Computed values

| formula | space group | system | functional | remark | electronic DOS in a window of about ±0.2 eV centered on the Fermi energy [states/eV per atom] |
|---|---|---|---|---|---|
| Y4AlCl5 | No. 12 | - | AM05 | - | 0.370 |
| Rb2TcCl2I4 | C2/m | - | r2SCAN | - | 1.369 |
| Ta5Pt | C2/m | (100) surface, 4.8 Å film | r2SCAN | doubtful | 1.128 |
| NbPdZn2(110) surface | No. 123 | 6.1 Å film | HSE06 | doubtful | 0.622 |